Compound	System	Method	Remark	Result
S-doped InAlP2 (P4̅m2), 6.25% S_P, 1.4×10²¹ cm⁻³	chemically ordered alloy, periodic neutral impurities, r2SCAN lattice of the undoped host, spin-orbit coupling neglected	HSE06 on r²SCAN geometries	this method missed its lab check; the Fermi level is uncertain; the sampled k-points may miss some valleys	Fermi level above the valence band edge 2.673 eV
α-Ga2O3 (R-3c) with Sn/(Sn+Ga) = 6.25% (2.6×10²¹ cm⁻³)	periodic charge-neutral doping, pristine r2SCAN lattice constants, SOC not included	TASK on r²SCAN geometries	the same calculation in HSE06 missed its lab check	Fermi level above the valence band edge 5.936 eV; optical effective mass of the electrons 0.565 m_e; unscreened plasma energy 2.51 eV
Te-doped AlSb (F-43m, 6.25% of Sb sites substituted, 1.1×10²¹ cm⁻³)	periodic impurity array (q = 0), undoped r2SCAN+rVV10 latt. params., w/o SOC	r2SCAN meta-GGA	the same calculation in HSE06 missed its lab check; the sampled k-points may miss some valleys	Fermi level above the valence band edge 1.747 eV; optical effective mass of the electrons 0.422 m_e; unscreened plasma energy 1.87 eV
Zn2SnO4 (P4122) with 3.12% F substitution for O (1.5×10²¹ cm⁻³)	dopants neutral and periodically repeated, neighbours 3 Zn and 1 Sn, cell held at the undoped r2SCAN lattice, Wyckoff site symmetry 1, SOC off	r2SCAN meta-GGA	the same calculation in HSE06 missed its lab check; another form is close in energy, and other methods may prefer it	Fermi level above the valence band edge 3.297 eV; rise of the absorption edge 1.285 eV; optical effective mass of the electrons 0.477 m_e; unscreened plasma energy 2.11 eV
heavily S-doped InN (P6₃mc) at a doping level of 8.9×10²⁰ cm⁻³ (2.78% of N replaced)	periodic charge-neutral doping, pristine r2SCAN lattice constants, SOC not included	r2SCAN meta-GGA	the same calculation in HSE06 missed its lab check	Fermi level above the valence band edge 1.665 eV; rise of the absorption edge 1.756 eV; optical effective mass of the electrons 0.426 m_e; unscreened plasma energy 1.70 eV